{"formula": "CsK5O2I2", "sg": "Cmmm", "xc": "r²SCAN+rVV10", "formation energy [eV per atom]": -1.43}
{"formula": "CuAgIn2", "sg": "Amm2", "xc": "r2SCAN", "interband ε2 (0.5 eV)": 89, "interband ε2 (0.75 eV)": 86, "interband ε2 (1 eV)": 41, "interband ε2 (1.25 eV)": 24, "interband ε2 (1.5 eV)": 19, "interband ε2 (2 eV)": 19}
{"formula": "Li2RhH4", "sg": "I4/mmm", "xc": "r2SCAN", "wavelength (dip in reflectance) [nm]": 720, "reflectance (dip in reflectance) [%]": 27}
{"formula": "CaNi6Ge4", "sg": "P-6m2", "xc": "r2SCAN", "width of hyperbolic range [eV]": 0.00, "mean interband ε2 from 800 to 2500 nm": 39}